Simulation summary

[r²SCAN] Y2AlGe2 [Immm, #71]: average Bader charge of Y = 1.56 e, average Bader charge of Al = 0.50 e, average Bader charge of Ge = -1.80 e
[r²SCAN] Ba6CuIn2N [C2/m, #12]: modulus of the indium nuclear quadrupole coupling e²Qq/h = 66.5 MHz, highest zero-field quadrupole resonance frequency of the In nuclei = 10.6 MHz, main component V_zz of the EFG tensor at N = -0.18 ×10²¹ V/m², EFG asymmetry (N) = 0.52, modulus of the nitrogen nuclear quadrupole coupling e²Qq/h = 0.087 MHz, highest zero-field quadrupole resonance frequency of the N nuclei = 0.076 MHz
[r2SCAN+rVV10] Ba3B2S6 [C2/c, #15]: electron occupation of the 5p subshell per barium atom = 6.0, normalized first moment of the occupied Ba 5p projected density of states about the VBM = -12.10 eV, electron occupation of the 2p subshell per boron atom = 2.3, electron occupation of the 3p subshell per sulfur atom = 4.9, normalized first moment of the occupied S 3p projected density of states about the VBM = -2.09 eV
[r²SCAN] Na4Pd3PaO8 [C2/m]: DOS(E_F) (with SOC) = 0.07 per eV per atom
[r²SCAN] U2RuC2 [I4/mmm, #139]: main component V_zz of the EFG tensor at Ru = -16.3 ×10²¹ V/m², EFG asymmetry (Ru) = 0.00, modulus of the ruthenium nuclear quadrupole coupling e²Qq/h = 181 MHz, highest zero-field quadrupole resonance frequency of the Ru nuclei = 54.4 MHz, main component V_zz of the EFG tensor at C = 0.20 ×10²¹ V/m², EFG asymmetry (C) = 0.00
[r²SCAN] Ca2Au12Zn5 [R-3m]: bulk resistivity times mean free path along the axis where the product is largest = 16.5 ×10⁻¹⁶ Ω m²
[r²SCAN] Ti5AlTe2 [I4/mcm, #140]: avg. Bader vol. (Ti) = 13.0 Å^3, avg. Bader vol. (Al) = 20.3 Å^3, avg. Bader vol. (Te) = 28.2 Å^3
[r2SCAN+U] K2TlMoF6 [P21/c]: site-projected magnetic moment of Mo = 1.76 μ_B